Computed values

## BaCoNiP2, film with its surfaces parallel to the (100) planes, about 8 Å thick, with Ca for the outermost Ba
hybrid DFT (HSE06) results
theoretical bandgap: 0.00 eV

## InGa4P2As3 (I-4m2)
hybrid DFT (HSE06) results
theoretical bandgap: 1.43 eV

## Ti6WCo5 (Immm)
mBEEF results
theoretical bandgap: 0.00 eV

## Ba2VO4 (Fmmm)
hybrid DFT (HSE06) results
theoretical bandgap: 2.15 eV